| Compound | Space group | System | Theory | Calculated band gap [eV] | lab value |
|---|---|---|---|---|---|
| HfSeTe | P3m1 | +2% biaxial strain in the (0001) plane | LDA (VWN) | 0.00 | - |
| ordered In0.25Ga0.5Al0.25Sb | I-4 | +1% [110] uniaxial strain | HSE06 | 0.91 | - |
| RbPbBr3 (rubidium tribromoplumbate) | Pnma | - | HISS | 3.93 | - |
| Sn3O4 (tritin tetraoxide) | Pbam | in the Pb3O4 lattice | PBEsol | 0.63 | unstrained Sn3O4 (phase not stated): band gap 2.9 eV (approximate value) |
| ordered Cs0.6Li0.4Cl | Imm2 | - | AM05 | 5.26 | - |
| stannite-type Cu2CdSiTe4 | - | -2% [100] uniaxial strain | HLE17 | 0.87 | - |
| Au2SbSn | Pm | - | HSEsol | 0.00 | - |
| BaTaNbO6 | Cm | - | evGW0@r2SCAN | 5.99 | - |
| TaMo8 | I4/mmm | shear strain of +0.75% between the [001] and [100] directions | HSE06 | 0.00 | - |
| NiSi2 (nickel disilicide) | Fm-3m | (111) in-plane biaxial strain of +2.4% | r2SCAN | 0.00 | - |
| LuRu | Pm-3m | - | HSEsol+SOC | 0.00 | - |
| Si (elemental silicon) | C2/m | +1% [100] uniaxial strain | SCC-DFTB (tight binding) | 1.09 | unstrained Si (diamond structure, Fd-3m): band gap 1.1 eV (0 K) |
| Cs2SeI4 | I4/mmm | (001) in-plane biaxial strain of +1.5% | PBEsol | 1.54 | - |
| ZrRu6P4 | P-6m2 | - | MS-B86bl | 0.00 | - |
| Cs2GeF6 (caesium hexafluorogermanate) | Fm-3m | - | HSE06@PBE | 8.69 | - |
| LuAuSSe | R-3m | - | r2SCAN+D4 | 1.12 | - |